First-principles data

Formula, Space group, Case, Functional, net magnetic moment μ [μB/atom]
Ga2Co3Ge, #65, +3.6% shear strain between [100] and [001], DFT-PBEsol, 0.24
Sn2ZnNiO6, #146, -, AM05, 0.20
ordered ReS0.5Se0.5Te, #160, -, DFT-HSE06, 0.33
IrLu2MgO6, #148, on the lattice of MgLu2CoO6, r²SCAN+rVV10, 0.10